At the DFT-PBEsol level, ZnHg3Cd4Te8 (C2) shows a ZnCdTe2–HgCdTe2 mixing energy (I-42d endmembers as reference) of 3.657 meV per atom.